DFT results

## ScIn₄AlN₆ (space group Cm), Al_In× (site 3 of 4), 36-atom cell, from the pure elements
DFT (PBE) results
ΔEf: -2.55 eV

## CuAu-ordered GaSb₀.₅As₀.₅, Ga_Sb×, 32-atom cell, from the pure elements
DFT (PBE) results
ΔEf: 1.17 eV

## TiTaC₂ (space group R3̄m), Ti_Ta×, 28-atom cell, from the pure elements
AM05 results
remark: doubtful: it includes the strain energy of another functional's geometry
ΔEf: -0.45 eV

## La₃AgSiS₇ (space group P6₃), Laᵢ×, 24-atom cell, from the pure elements
DFT (LDA) results
ΔEf: 1.32 eV

## Zr2AlC MAX phase (space group P63/mmc), neutral Zr-on-Al antisite, 32-atom cell, from the pure elements
MACE-MPA-0 (machine-learned potential) results
ΔEf: 0.66 eV

## A-type lanthanum oxide, V_O× (4-fold site), under +1.5% of biaxial strain in the (0001) plane, 30-atom cell, La-rich
DFT (PBEsol) results
ΔEf: 0.85 eV

## HfTaNbC₃ (space group Imm2), V_Nb×, 30-atom cell, from the pure elements
DFT (r2SCAN) results
ΔEf: 5.17 eV

## Ba₂ZrSnO₆ (space group I4/m), Zr_Ba×, 30-atom cell, from the pure elements
MACE-MPA-0 (machine-learned potential) results
ΔEf: 1.76 eV

## Zn₅C₂Te (space group P31m), V_C×, under -2% of biaxial strain in the (0001) plane (on the ordered crystal's own axes), 24-atom cell, from the pure elements
SevenNet-0 (machine-learned potential) results
ΔEf: -1.31 eV

## LaP₃O₉ (lanthanum metaphosphate) (space group C222₁), V_O× (site 4 of 5), 26-atom cell, from the pure elements
DFT (PBEsol) results
ΔEf: 4.38 eV

## Cs₂SiAs₂ (space group Ibam), Liᵢ×, 30-atom cell, from the pure elements
DFT (PBEsol) results
ΔEf: 0.79 eV

## IrWO5 (space group Amm2), neutral Ir-on-W antisite, 28-atom cell, from the pure elements
DFT (PBEsol) results
ΔEf: 5.29 eV

## Ta₂NbN₃ (space group P6̄2c), Nᵢ×, 36-atom cell, from the pure elements
DFT (r2SCAN) results
remark: doubtful: it includes the strain energy of another functional's geometry
ΔEf: 1.03 eV

## BeCdSi₂P₄ (space group I4̄), Si_Be×, 32-atom cell, from the pure elements
SevenNet-0 (machine-learned potential) results
ΔEf: 0.82 eV

## Mg2AsBr (space group R3m), neutral As vacancy, 28-atom cell, from the pure elements
DFT (LDA) results
remark: doubtful: it includes the strain energy of another functional's geometry
ΔEf: 2.09 eV

## SrHfSb₂ (space group R3̄m), V_Sb×, 28-atom cell, from the pure elements
r2SCAN+rVV10 results
remark: doubtful: it includes the strain energy of another functional's geometry
ΔEf: 3.38 eV